Calculated properties

## m-HfO2, In(Hf)–In(Hf) pair, charge 0, atom: O with 1 O at 1.50 Å, 1 In at 2.16 Å and 1 Hf at 2.22 Å, 2.2 Å from the defect
r²SCAN results
O Bader charge q (ground state): -0.71 e
shift in the QTAIM atomic charge of O from its value in the defect-free crystal: 0.58 e